Simulation summary

## ordered Sn₀.₅Ge₀.₅O₂ [I4₁/a]
PBEsol results
lowest optical phonon at the zone centre (negative if imaginary): 111.9 cm⁻¹

## Pt₂NCl [P4₂]
SevenNet-l3i5 (machine-learned potential) results
lowest optical phonon at the zone centre (negative if imaginary): 22.57 cm⁻¹